First-principles data

amorphous form of InGaZnO₄, O atom (bonded to 2 In, 1 Ga and 1 Zn at 1.89 to 2.36 Å), pristine structure from quench run 6 by LAK on r²SCAN geometries (remark: such values missed their lab check; a learned potential made the glass) => ¹⁷O C_Q 3.09 MHz